| formula | space group | case | functional | remark | overall reaction energy per atom removed [eV] |
|---|---|---|---|---|---|
| (101) ZnF2 surface | - | reaction Zn* + 2 F* + Hacac(g) → Zn vacancy + ZnF(acac)(g) + HF(g) at a top Zn atom (originally bonded to 5 F), simulation cell with a 1.32 nm² cross-section parallel to the surface | ωB97M-V//r²SCAN+rVV10 | r2SCAN+rVV10 missed its lab check on which materials etch | 3.02 |
| GaF3 (bulk) | R-3c | etch reaction GaF3(s) + 2 CO(g) → GaF3(CO)2(g) | RPBE//r²SCAN+rVV10 | only r2SCAN+rVV10 has a lab check's verdict | 0.65 |
| (111) CdF2 surface | - | reaction Cd* + 2 F* + 2 Ga(NMe2)3(g) → Cd vacancy + Cd(NMe2)2(g) + 2 GaF(NMe2)2(g) at a top Cd atom (originally bonded to 7 F), simulation cell with a 1.50 nm² cross-section parallel to the surface | HSE06-D3(BJ)//r²SCAN+rVV10 | r2SCAN+rVV10 missed its lab check on which materials etch | 4.08 |